Computed values

Calculations on Lu<sub>2</sub>CrAlO<sub>6</sub> [No. 123] with r2SCAN (remark: not the ground state) yield an effective mass of electrons of 0.48 m₀.
With LDA, we obtain for MgTl<sub>2</sub>CdF<sub>6</sub> [No. 123] (at 6 GPa) an effective mass of electrons of 0.45 m₀.
With MS1, we obtain for InGa2Al3Sb6 [R3] an effective mass of electrons of 0.05 m₀.
Calculations on cubic spinel cadmium indate (at 4 GPa) with HSE06 yield an effective mass of electrons of 0.23 m₀.
With LDA, we obtain for Ga2Si2O7 [C2/m] (-3.6% uniaxial strain along [001], other dimensions held) an effective mass of electrons of 0.40 m₀.
With PBEsol, we obtain for Ca<sub>2</sub>TiO<sub>4</sub> [No. 91] (+0.5% uniaxial strain along [001]) an effective mass of electrons of 1.32 m₀.
Calculations on Li<sub>2</sub>HPSe<sub>4</sub> [No. 1] with MS-PBEl yield an effective mass of electrons of 1.27 m₀.
Calculations on monoclinic Cu2SiS3 [Cc] (+3% biaxial strain in the (001) plane, other dimensions held) with r2SCAN+D3(BJ)-ATM yield an effective mass of electrons of 0.24 m₀.
With AM05, we obtain for AlSn<sub>2</sub>NbO<sub>6</sub> [No. 38] an effective mass of electrons of 0.84 m₀.
Calculations on Al2SeS [P21/m] with rev-vdW-DF2 (remark: doubtful) yield an effective mass of electrons of 0.44 m₀.
Calculations on CaAl2Se2S2 [P-4] with PBEsol yield an effective mass of electrons of 0.29 m₀.
With LDA, we obtain for LiLuO<sub>2</sub> [No. 141] (+1.5% biaxial strain in the (110) plane) an effective mass of electrons of 0.42 m₀.
Calculations on BeZn<sub>5</sub>S<sub>4</sub>Te<sub>2</sub> [No. 146] with PBEsol yield an effective mass of electrons of 0.20 m₀.
Calculations on Hf<sub>2</sub>Ni<sub>2</sub>GaBi [No. 115] with r2SCAN (remark: doubtful) yield an effective mass of electrons of 0.48 m₀.
With BEEF-vdW, we obtain for GeSi5 [P2/c] (+2% biaxial strain in the (001) plane) an effective mass of electrons of 0.29 m₀.
Calculations on Na<sub>2</sub>AgTlF<sub>6</sub> [No. 146] with HSE06 yield an effective mass of electrons of 0.60 m₀.
Calculations on W<sub>4</sub>S<sub>3</sub>Se<sub>5</sub> [No. 6] with r2SCAN+D3(BJ) (remark: doubtful) yield an effective mass of electrons of 0.51 m₀.
Calculations on yttrium niobate [No. 115] with PBEsol (remark: doubtful) yield an effective mass of electrons of 0.60 m₀.
Calculations on In<sub>2</sub>AlN<sub>3</sub> [No. 8] with r2SCAN yield an effective mass of electrons of 0.13 m₀.
Calculations on CsTaAs<sub>2</sub>O<sub>8</sub> [No. 12] (-0.5% biaxial strain in the (010) plane) with r2SCAN (remark: doubtful) yield an effective mass of electrons of 1.01 m₀.
Calculations on beryllium oxide [No. 136] (+3% biaxial strain in the (100) plane) with WC yield an effective mass of electrons of 0.54 m₀.
Calculations on Cs<sub>4</sub>Pb<sub>4</sub>I<sub>3</sub>Cl<sub>9</sub> [No. 6] (+3% biaxial strain in the (100) plane, other dimensions held) with r2SCAN yield an effective mass of electrons of 0.90 m₀.
Calculations on Mg2Hg3SeSTe3 [C2221] with PBEsol yield an effective mass of electrons of 0.05 m₀.
With PBEsol+D3, we obtain for sodium aluminate [No. 194] an effective mass of electrons of 0.36 m₀.
Calculations on Sr<sub>2</sub>MgBr<sub>6</sub> [No. 12] with SOGGA yield an effective mass of electrons of 0.33 m₀.
Calculations on LiCd<sub>2</sub>GaSe<sub>4</sub> [No. 121] with TASK yield an effective mass of electrons of 0.22 m₀.
With r2SCAN, we obtain for Rb4RuO4 [C2/m] (on the lattice of Cs4RuO4) an effective mass of electrons of 5.37 m₀.
Calculations on CsAuSe<sub>2</sub> [No. 127] with HSE06 yield an effective mass of electrons of 0.53 m₀.
With r2SCAN, we obtain for CuAlW<sub>2</sub>O<sub>8</sub> [No. 164] an effective mass of electrons of 2.21 m₀.
With PBEsol, we obtain for BaCu<sub>2</sub>Se<sub>2</sub> [No. 62] (-1.5% biaxial strain in the (001) plane) an effective mass of electrons of 0.16 m₀.
Calculations on CdHgTiSe<sub>4</sub> [No. 82] with TM yield an effective mass of electrons of 0.62 m₀.
With LDA, we obtain for K<sub>4</sub>ThO<sub>4</sub> [No. 12] an effective mass of electrons of 0.62 m₀.